Computed values

When Mg$_{6}$S$_{5}$Se (C2/m) is calculated with BEEF-vdW, the formation energy from the elements is -1.5 eV atom⁻¹. We ran MS-PBEl on Al$_{2}$Ti$_{6}$C (Fm$\bar{3}$m) and found that its formation energy from the elements is -0.4 eV atom⁻¹. When AlSc$_{2}$Y$_{3}$N$_{6}$ (C2/m) is calculated with DFT-r2SCAN, the formation energy from the elements is -1.8 eV atom⁻¹. We ran DFT-PBEsol on Al$_{4}$Pd$_{3}$Ir (P4/mmm) and found that its formation energy from the elements is -0.9 eV atom⁻¹. We ran r2SCAN+D3(BJ)-ATM on Zn$_{2}$KBSe$_{3}$Cl$_{2}$ (R32) and found that its formation energy from the elements is -1.0 eV atom⁻¹. We ran vdW-DF3-opt1 on Ga$_{2}$SrSe$_{2}$Te$_{2}$ (Cccm) and found that its formation energy from the elements is -0.9 eV atom⁻¹. We ran DFT-HSE06 on AlZnNi$_{4}$Zr$_{2}$ (P$\bar{3}$m1) and found that its formation energy from the elements is -0.5 eV atom⁻¹. We ran DFT-HSE06 on IrHf$_{2}$Mg (Fm$\bar{3}$m) (remark: doubtful: it includes the strain energy of another functional's geometry) and found that its formation energy from the elements is -0.4 eV atom⁻¹. When BeAg2SnTe4 (I-4) is calculated with MACE-MPA-0 (machine-learned potential), the formation energy from the elements is -0.2 eV atom⁻¹. We ran DFT-r2SCAN on AlB3SbAs3 (Pm) and found that its formation energy from the elements is 0.0 eV atom⁻¹. We ran DFT-r2SCAN on OsBa$_{2}$O$_{6}$ (P$\bar{3}$m1) and found that its formation energy from the elements is -2.1 eV atom⁻¹. We ran DFT-r2SCAN on SnSiGe2 (Pm) and found that its formation energy from the elements is 0.1 eV atom⁻¹.